First-principles data

Hf5CO4 (space group R-3m) was studied in MACE-MPA-0 (machine-learned potential) (remark: without LO-TO splitting), where its highest-frequency Γ mode without LO–TO splitting equals 501 cm⁻¹.